DFT results

Calculations on the CpIr(CO)2/purge/O3/purge sequence for thermal Ir ALD on Ir(211) (doses: 10 Pa for 2 s then 100 Pa for 10 s, with 5 s purges) with a mean-field microkinetic model on rev-vdW-DF2 (worse than guessing on published processes) (remark: this model missed its lab check; every site acts as a step edge in the model; the precursor already loosens a ligand as it lands; the model has no sink for the precursor's carbon, so any that stays limits growth; saturation is unsure, as dense layers rebuild the surface; no growth of Ir, with solid IrO2 favoured; that may be false, as this functional puts deposition too far uphill; not yet steady) yield a net Ir growth per cycle (300 °C) of -0.019 atoms/nm².